At the hybrid DFT (HSE06) level, a substitutional I impurity at the Se site in 2H-MoSe₂ (P6₃/mmc, hexagonal) shows an I–Mo nearest-neighbour bond length for charge 0 of 2.71 Å, a magnitude of the I displacement from its lattice site for defect charge 0 of 0.26 Å, an I–Mo nearest-neighbour bond length for charge -1 of 2.82 Å and a magnitude of the I displacement from its lattice site for defect charge -1 of 0.31 Å.